| compound | symmetry | case | theory | remark | result |
|---|---|---|---|---|---|
| baddeleyite-type HfO2 | - | Ta-on-Hf substitution (Ta_Hf), charge -1, spin 1, about C1 symmetry, nucleus: Hf with 7 O at 2.06 to 2.25 Å, 3.39 Å from the atom with the most spin | r²SCAN on HSE06 geometries | - | net spin within the atom's Voronoi cell 0.019 electrons |
| cubic Y2O3 | Ia-3 | vacancy of Y, charge -2, spin 1/2, on the Y site with 6 O at a mean 2.28 Å, about C1 symmetry, nucleus: Y with 6 O at 2.24 to 2.30 Å, 4.37 Å from the atom with the most spin | HSE06 hybrid DFT | this charge is never the stable one | net spin within the atom's Voronoi cell 0.001 electrons; integrated p spin density inside the atomic PAW sphere 0.001 electrons |